DFT results

Q: What does PBEsol give for the L12 FeNi$_{3}$ (111) surface (4.0 Å film)?
A: The calculated band gap is 0.0 eV.

Task: estimate the PBEsol result for vanadium digermanide (VGe$_{2}$) (P6$_{2}$22).
Answer: density of states within about 0.2 eV of the Fermi level 0.641 states/eV per atom